Simulation summary

Within r2SCAN, LiCa₂Pd₃ in R3̄m is found to have an imaginary part of the interband dielectric function at 3 eV of 8.7 and an imaginary part of the interband dielectric function at 5 eV of 6.2. Within r2SCAN+rVV10, Tl₃RhO₃ in P2₁/m is found to have an imaginary part of the interband dielectric function at 0.5 eV of 10, an imaginary part of the interband dielectric function at 0.75 eV of 6.8, an imaginary part of the interband dielectric function at 1 eV of 7.0, an imaginary part of the interband dielectric function at 1.25 eV of 4.4, an imaginary part of the interband dielectric function at 1.5 eV of 5.6 and an imaginary part of the interband dielectric function at 2 eV of 6.0.